DFT results

Calculations on the gas-phase dissociative electron attachment e⁻ + ZrOCl2 → ZrOCl⁻ + Cl with PBE0-D3(BJ)//ωB97X-D3(BJ) (remark: not checked against measurements) yield a thermochemical threshold energy at 0 K of 3.52 eV.
With r2SCAN on HSE06 geometries, we obtain for interstitial Os in diamond cubic Si (space group Fd-3m) (charge -1, spin 1/2, about D2d symmetry, nucleus: Si with 4 Si at 2.35 to 2.36 Å, 4.49 Å from the atom with the most spin, mean of 8 alike) (remark: the isotropic part lacks core polarization) an isotropic ²⁹Si hyperfine coupling a of -21.6 MHz and an axial ²⁹Si hyperfine coupling b (A∥ = a + 2b) of -1.38 MHz.